Simulation summary

With hybrid DFT (HSE06), we obtain for Br2 Co1 F2 Tl2 (#12) a computed monolayer band gap of 3.86 eV.
Calculations on F4 Ir1 (#14) with hybrid DFT (HSE06) yield a computed monolayer band gap of 2.02 eV.
With hybrid DFT (HSE06), we obtain for C10H11CoNO8 (P21, No. 4) a computed monolayer band gap of 2.98 eV.
Calculations on TlReO2F4 (P-421m) with hybrid DFT (HSE06) yield a computed monolayer band gap of 3.84 eV.